{"compound": "BaInO2I", "space_group": "#63", "method": "PBE+D4", "min. optical phonon freq. at Γ (imag. as negative) [1/cm]": 53.02}
{"compound": "ordered Cd0.5Hg0.5S", "space_group": "#156", "system": "+1.5% biaxial strain in the (0001) plane, other dimensions held", "method": "DFT (LDA)", "min. optical phonon freq. at Γ (imag. as negative) [1/cm]": 33.11}
{"compound": "YSc2In2N5", "space_group": "#8", "method": "MACE-MPA-0 (machine-learned potential)", "min. optical phonon freq. at Γ (imag. as negative) [1/cm]": 105.1}
{"compound": "LiTlIn2C2", "space_group": "#187", "method": "DFT (r2SCAN)", "min. optical phonon freq. at Γ (imag. as negative) [1/cm]": 22.34}
{"compound": "Hf2ZrTiO8", "space_group": "#115", "system": "+2.4% biaxial strain in the (001) plane", "method": "DFT (LDA)", "min. optical phonon freq. at Γ (imag. as negative) [1/cm]": -216.8, "⟨ε_∞⟩": 4.898}
{"compound": "β-potassium bismuth sulfide", "method": "MACE-MPA-0 (machine-learned potential)", "min. optical phonon freq. at Γ (imag. as negative) [1/cm]": 68.79}
{"compound": "SrPbZr2O6", "space_group": "#121", "system": "-3% biaxial strain in the (001) plane", "method": "DFT (PBEsol)", "min. optical phonon freq. at Γ (imag. as negative) [1/cm]": -53.71}
{"compound": "ordered Ge0.5Si0.5C", "space_group": "#156", "system": "+3.6% biaxial strain in the (11-20) plane", "method": "DFT (LDA)", "min. optical phonon freq. at Γ (imag. as negative) [1/cm]": 205.0}